Calculated properties

According to transition-state theory on r2SCAN+rVV10, the reaction Ru(tmm)(CO)3 → Ru(tmm)(CO)2* + CO* (Ru(tmm)(CO)3 = tricarbonyl(trimethylenemethane)ruthenium) at a full inhibitor layer of isopropanol (bound by iPrOH → C3H7O* + ½ H2; 3.4 per nm²), less one molecule per cell, on bare copper(111) (lateral cell area 1.48 nm², under 10 Pa of gas) (remark: not checked against measurements; from a constrained structure, not a true saddle; the inhibitors move aside, over an unknown barrier; the top may be a constrained point on the way into the layer; with estimated vibrations) has an Arrhenius activation energy of the reaction from the adsorbed state at 250 °C of 0.49 eV, a log10 of the first-order pre-exponential factor for reaction of the adsorbed species in s⁻¹ at 250 °C of 12.6, a common logarithm of the forward reaction rate coefficient (per second, from the adsorbed state) at 250 °C of 7.8, a log10(k_rev/s⁻¹) at 250 °C of 2.1 and a log10 of forward reaction events per site per second at 250 °C, disregarding the reverse reaction of -2.5.

At the transition-state theory on optB88-vdW//r2SCAN+rVV10 level, the reaction [C6H5N]H* + Hf(NEtMe)4 → [C6H5N]Hf(NEtMe)3* + HNEtMe (Hf(NEtMe)4 = tetrakis(ethylmethylamido)hafnium) at a full inhibitor layer of aniline (bound by aniline → C6H6N* + ½ H2; 2.7 per nm²) on bare tungsten(110) (lateral cell area 1.48 nm², under 10 Pa of gas) (remark: not checked against measurements; with estimated vibrations) shows an Arrhenius activation energy of the reaction from the adsorbed state at 250 °C of 0.66 eV, a common logarithm of the forward reaction rate coefficient (per second, from the adsorbed state) at 250 °C of 3.0, a log10(k_rev/s⁻¹) at 250 °C of 11.4 and a log10 of the reaction probability at 250 °C of -6.6.

According to transition-state theory on optB88-vdW//r2SCAN+rVV10, the reaction Mo(MeCp)(CO)2(NO) → O* + C8H7MoNO2* (Mo(MeCp)(CO)2(NO) = dicarbonyl(methylcyclopentadienyl)(nitrosyl)molybdenum) at a full inhibitor layer of aniline (bound by aniline → C6H6N* + ½ H2; 4.5 per nm²), less one molecule per cell, on pristine (100) surface of TiN (lateral cell area 1.78 nm², under 10 Pa of gas) (remark: not checked against measurements; from a constrained structure, not a true saddle; its electronic state is in doubt; the top may be a constrained point on the way into the layer; with estimated vibrations) has an Arrhenius activation energy of the reaction from the adsorbed state at 250 °C of 0.60 eV and a common logarithm of the forward reaction rate coefficient (per second, from the adsorbed state) at 250 °C of 6.3.

According to transition-state theory on optB88-vdW//r2SCAN+rVV10, the reaction O-H* + HfCl4 → O-HfCl3* + HCl at a full inhibitor layer of CF3C2H4SH (bound by CF3C2H4SH + OH* → C3H4SF3* + H2O; 3.3 per nm²), less one molecule per cell, on a-HfO2 slab with 6.7 surface OH per nm² (lateral cell area 1.19 nm², under 10 Pa of gas) (remark: not checked against measurements; one patch of a glass that a learned potential made; with estimated vibrations) has an Arrhenius activation energy of the reaction from the adsorbed state at 250 °C of 0.78 eV, a common logarithm of the forward reaction rate coefficient (per second, from the adsorbed state) at 250 °C of 5.6, a log10(k_rev/s⁻¹) at 250 °C of 11.1, an Arrhenius activation energy for product desorption into the gas phase at 250 °C of 0.21 eV, a log10 k_des (k_des in s⁻¹) for the gaseous product at 250 °C of 12.2 and a log10 of the reaction probability at 250 °C of 0.0.